Task: estimate the r2SCAN result for Al2GaCo (space group Cmcm).
Answer: log moment slope with log volume 2.71 and hydrostatic bulk modulus 116 GPa

Task: estimate the r2SCAN result for LiO2 (space group P21/c).
Answer: log moment slope with log volume 0.07 and hydrostatic bulk modulus 27.8 GPa

Q: What does r2SCAN give for MnCu4Ga (space group Cmmm)?
A: The log moment slope with log volume is 0.42 and the hydrostatic bulk modulus is 139 GPa.

Q: What does r2SCAN give for FeY3Se (space group P2_1/m)?
A: The log moment slope with log volume is 1.21 and the hydrostatic bulk modulus is 51.8 GPa.

Q: What does r2SCAN give for Al5VTi6 (space group P2/m)?
A: The log moment slope with log volume is 2.21 and the hydrostatic bulk modulus is 114 GPa.

Task: estimate the r2SCAN result for FeCr2N (space group Cmcm).
Answer: log moment slope with log volume 1.39 and hydrostatic bulk modulus 136 GPa

Task: estimate the r2SCAN result for Ca5Zn2Sn (space group I4/mcm).
Answer: log moment slope with log volume -1.85 and hydrostatic bulk modulus 32.6 GPa

Task: estimate the r2SCAN result for CuIr3Y4 (space group P4/mmm).
Answer: log moment slope with log volume 3.86 and hydrostatic bulk modulus 120 GPa

Task: estimate the r2SCAN result for Ir4RhCo5 (space group P-1).
Answer: log moment slope with log volume 1.18 and hydrostatic bulk modulus 249 GPa

Task: estimate the r2SCAN result for Fe2Bi3 (space group R-3c).
Answer: log moment slope with log volume 0.72 and hydrostatic bulk modulus 56.2 GPa

Task: estimate the r2SCAN result for Au4Pd3Ni (space group I4/mmm).
Answer: log moment slope with log volume 1.14 and hydrostatic bulk modulus 165 GPa

Q: What does r2SCAN give for NiAgAu4 (space group P4/mmm)?
A: The log moment slope with log volume is 2.84 and the hydrostatic bulk modulus is 144 GPa.

Q: What does r2SCAN give for Pt3FeV2 (space group Cmmm)?
A: The log moment slope with log volume is 1.11 and the hydrostatic bulk modulus is 212 GPa.

Q: What does r2SCAN give for Ca2MnAlSe5 (space group Cmc21)?
A: The log moment slope with log volume is 0.26 and the hydrostatic bulk modulus is 44.1 GPa.

Task: estimate the r2SCAN result for Y2V2Co15 (space group R-3m).
Answer: log moment slope with log volume 0.76 and hydrostatic bulk modulus 162 GPa

As measured, Mn (I-43m) has a bulk modulus of 120 GPa (α).
Task: estimate the r2SCAN result for Mn (space group I-43m).
Answer: log moment slope with log volume 0.82 and hydrostatic bulk modulus 65.3 GPa